HSE06 predicts that a Si vacancy with added 3 H near the interface of nitrided SiO2 on 4H-SiC(11-20) (interface 1, depth 2.2 Å on the 4H-SiC side) (remark: one site in one model; the defect moves or rebonds away from this site; its depth differs with its charge; this method missed its lab check) has an isotropic C-13 hyperfine coupling of the atom with the most spin at charge state +2 of 98.1 MHz.